At the PBEsol on HSE06 geometries level, an O vacancy (charge 0; 0.3 Å into the Si from the interface; nearest its centre are Si at 1.4 Å, Si at 1.5 Å and O at 2.5 Å) in a stack of SiO2 on Si(001) under 1.5% biaxial tension (remark: atoms' shifts narrowly missed their lab check; one small model of the interface) shows an initial-state Si 2p binding-energy shift caused by the defect (one atom 1.4 Å from the defect's centre) of -0.05 eV, an initial-state Si 2p binding-energy shift caused by the defect (one atom 1.5 Å from the defect's centre) of -0.09 eV, an initial-state O 1s binding-energy shift caused by the defect (mean over 2 atoms 2.5 Å from the defect's centre) of 0.03 eV, an initial-state Si 2p binding-energy shift caused by the defect (one atom 3.1 Å from the defect's centre) of 0.09 eV, an initial-state O 1s binding-energy shift caused by the defect (one atom 3.1 Å from the defect's centre) of 0.03 eV and an initial-state Si 2p binding-energy shift caused by the defect (one atom 3.2 Å from the defect's centre) of 0.08 eV.